Simulation summary

Crystal, Symmetry, Case, Theory, Work function [eV]
trigonal Cd3S2Se, No. 164, "(11-20)-oriented surface, 5.8 Å slab", GGA-PBEsol, 5.0
AgAl3, -, "(11-20) film, about 10 Å thick", r²SCAN, 4.2